Simulation summary

| Formula | Space group | System | Functional | Result |
|---|---|---|---|---|
| Mg3Zn4Se7 | R3 | - | PBEsol | min. optical phonon freq. at Γ (imag. as negative) 66.32 1/cm; average high-frequency dielectric constant 6.107; isotropically averaged refractive index n(λ → ∞) 2.471 |
| intermetallic LiRuIn2 | #225 | - | GAM | min. optical phonon freq. at Γ (imag. as negative) 154.1 1/cm |
| Al3 As1 P2 | #44 | +1.6% biaxial strain in the (001) plane | PBEsol | min. optical phonon freq. at Γ (imag. as negative) 109.0 1/cm; κ_l,avg (300 K) 39.68 W m⁻¹ K⁻¹; mean κ_lat of the monoisotopic crystal at room temperature 39.68 W m⁻¹ K⁻¹ |
| intermetallic MgHfAg4 | #65 | - | HSE06 | min. optical phonon freq. at Γ (imag. as negative) 32.96 1/cm |
| Be3 Hg1 S3 Se1 | #156 | - | BLYP+U | min. optical phonon freq. at Γ (imag. as negative) 40.01 1/cm |
| Cu2HgSnTe4 | I-42m | +2.25% biaxial strain in the (001) plane | PBEsol | min. optical phonon freq. at Γ (imag. as negative) 36.44 1/cm |
| strontium calcium cobalt germanide SrCaCo4Ge4 | #65 | - | PBEsol | min. optical phonon freq. at Γ (imag. as negative) 100.5 1/cm |
| intermetallic CaMgIn2 | #225 | - | optPBE-vdW | min. optical phonon freq. at Γ (imag. as negative) 79.86 1/cm |
| lanthanum palladium telluride La2PdTe | #166 | - | r²SCAN | min. optical phonon freq. at Γ (imag. as negative) 63.30 1/cm |
| Al1 Cd1 P1 Se1 | #160 | - | LDA | min. optical phonon freq. at Γ (imag. as negative) 61.16 1/cm |
| intermetallic CoPt2Cu | #47 | - | HSE06 | min. optical phonon freq. at Γ (imag. as negative) 79.11 1/cm |
| intermetallic IrRhPt10 | #139 | at 1.5 GPa | r²SCAN | min. optical phonon freq. at Γ (imag. as negative) 49.08 1/cm |